{"formula": "triclinic CoNa3O3", "sg": "P-1", "xc": "r2SCAN+U", "Bader partial charge averaged over Na sites [e]": 0.86, "Bader partial charge averaged over Co sites [e]": 1.48, "Bader partial charge averaged over O sites [e]": -1.35}
{"formula": "tetragonal Al4Zn3CuLa2", "sg": "P-4m2", "xc": "r2SCAN", "Bader partial charge averaged over La sites [e]": 1.43, "Bader partial charge averaged over Cu sites [e]": -1.31, "Bader partial charge averaged over Zn sites [e]": -1.42, "Bader partial charge averaged over Al sites [e]": 0.68}
{"formula": "Ca4SbTe2I", "sg": "I4/mmm", "xc": "r2SCAN+rVV10", "Bader partial charge averaged over Ca sites [e]": 1.46, "Bader partial charge averaged over Sb sites [e]": -1.97, "Bader partial charge averaged over Te sites [e]": -1.50, "Bader partial charge averaged over I sites [e]": -0.88}
{"formula": "monoclinic Zn3Ru2La2", "sg": "C2/m", "xc": "r2SCAN", "Bader partial charge averaged over La sites [e]": 1.28, "Bader partial charge averaged over Ru sites [e]": -1.00, "Bader partial charge averaged over Zn sites [e]": -0.19}
{"formula": "tetragonal Au3PdBa2Sb4", "sg": "P-4m2", "xc": "r2SCAN+rVV10", "Bader partial charge averaged over Ba sites [e]": 1.33, "Bader partial charge averaged over Pd sites [e]": -0.50, "Bader partial charge averaged over Au sites [e]": -0.78, "Bader partial charge averaged over Sb sites [e]": 0.04}
{"formula": "rhombohedral ScLu3O6", "sg": "R-3", "xc": "r2SCAN", "Bader partial charge averaged over Lu sites [e]": 2.18, "Bader partial charge averaged over Sc sites [e]": 2.09, "Bader partial charge averaged over O sites [e]": -1.44}
{"formula": "hexagonal AuCuSb3", "sg": "P-6c2", "xc": "r2SCAN", "Bader partial charge averaged over Cu sites [e]": -0.07, "Bader partial charge averaged over Au sites [e]": -0.44, "Bader partial charge averaged over Sb sites [e]": 0.17}
{"formula": "Tl2PuSnS4", "sg": "P2/m", "xc": "r2SCAN+rVV10", "Bader partial charge averaged over Tl sites [e]": 0.59, "Bader partial charge averaged over Pu sites [e]": 1.89, "Bader partial charge averaged over Sn sites [e]": 1.17, "Bader partial charge averaged over S sites [e]": -1.06}
{"formula": "BaZnSn2", "sg": "Cmcm", "xc": "r2SCAN", "Bader partial charge averaged over Ba sites [e]": 1.25, "Bader partial charge averaged over Zn sites [e]": -0.12, "Bader partial charge averaged over Sn sites [e]": -0.57}
{"formula": "orthorhombic Ru6MnNb5", "sg": "Immm", "xc": "r2SCAN", "Bader partial charge averaged over Nb sites [e]": 1.17, "Bader partial charge averaged over Mn sites [e]": 0.65, "Bader partial charge averaged over Ru sites [e]": -1.08}
{"formula": "MgTi2Pt3", "sg": "Cmmm", "xc": "r2SCAN", "Bader partial charge averaged over Mg sites [e]": 1.60, "Bader partial charge averaged over Ti sites [e]": 1.47, "Bader partial charge averaged over Pt sites [e]": -1.52}
{"formula": "C40H24N6O8Zn2", "sg": "P-1", "xc": "r2SCAN+rVV10", "Bader partial charge averaged over N sites [e]": -1.31, "Bader partial charge averaged over H sites [e]": 0.10, "Bader partial charge averaged over Zn sites [e]": 1.36, "Bader partial charge averaged over C sites [e]": 0.32, "Bader partial charge averaged over O sites [e]": -1.26}
{"formula": "tetragonal CoHfSi", "sg": "P4/nmm", "xc": "r2SCAN", "Bader partial charge averaged over Hf sites [e]": 1.50, "Bader partial charge averaged over Co sites [e]": -0.61, "Bader partial charge averaged over Si sites [e]": -0.89}
{"formula": "monoclinic C16H8Br2O4", "sg": "C2/c", "xc": "r2SCAN+rVV10", "Bader partial charge averaged over C sites [e]": 0.23, "Bader partial charge averaged over H sites [e]": 0.13, "Bader partial charge averaged over O sites [e]": -1.15, "Bader partial charge averaged over Br sites [e]": -0.05}
{"formula": "monoclinic TiMgLa2O6", "sg": "C2/m", "xc": "r2SCAN", "Bader partial charge averaged over La sites [e]": 2.14, "Bader partial charge averaged over Mg sites [e]": 1.75, "Bader partial charge averaged over Ti sites [e]": 2.32, "Bader partial charge averaged over O sites [e]": -1.39}
{"formula": "triclinic C20H14Co", "sg": "P-1", "xc": "r2SCAN+rVV10", "Bader partial charge averaged over Co sites [e]": 0.77, "Bader partial charge averaged over C sites [e]": -0.09, "Bader partial charge averaged over H sites [e]": 0.07}
{"formula": "hexagonal ZnNi3Y2", "sg": "P6_3/mmc", "xc": "r2SCAN", "Bader partial charge averaged over Y sites [e]": 1.47, "Bader partial charge averaged over Ni sites [e]": -0.84, "Bader partial charge averaged over Zn sites [e]": -0.41}
{"formula": "rhombohedral SnY8As3Te4", "sg": "R-3m", "xc": "r2SCAN+rVV10", "Bader partial charge averaged over Y sites [e]": 1.72, "Bader partial charge averaged over Sn sites [e]": -2.02, "Bader partial charge averaged over As sites [e]": -1.99, "Bader partial charge averaged over Te sites [e]": -1.45}
{"formula": "Ni3AlGe", "sg": "P-1", "xc": "r2SCAN", "Bader partial charge averaged over Ni sites [e]": -0.60, "Bader partial charge averaged over Al sites [e]": 1.88, "Bader partial charge averaged over Ge sites [e]": -0.07}
{"formula": "orthorhombic HgLiBr3", "sg": "Cmc2_1", "xc": "r2SCAN+rVV10", "Bader partial charge averaged over Li sites [e]": 0.91, "Bader partial charge averaged over Hg sites [e]": 0.70, "Bader partial charge averaged over Br sites [e]": -0.54}
{"formula": "CeAm2Po3", "sg": "Immm", "xc": "r2SCAN+rVV10", "Bader partial charge averaged over Ce sites [e]": 1.48, "Bader partial charge averaged over Am sites [e]": 1.21, "Bader partial charge averaged over Po sites [e]": -1.30}
{"formula": "TlMnMoF6", "sg": "P-31c", "xc": "r2SCAN+U", "Bader partial charge averaged over Tl sites [e]": 0.93, "Bader partial charge averaged over Mn sites [e]": 1.65, "Bader partial charge averaged over Mo sites [e]": 2.15, "Bader partial charge averaged over F sites [e]": -0.79}
{"formula": "hexagonal SnPt2Ca", "sg": "P6_3/mmc", "xc": "r2SCAN", "Bader partial charge averaged over Ca sites [e]": 1.42, "Bader partial charge averaged over Pt sites [e]": -1.06, "Bader partial charge averaged over Sn sites [e]": 0.70}
{"formula": "orthorhombic HfSr2Te4", "sg": "Pbam", "xc": "r2SCAN+rVV10", "Bader partial charge averaged over Sr sites [e]": 1.47, "Bader partial charge averaged over Hf sites [e]": 1.92, "Bader partial charge averaged over Te sites [e]": -1.22}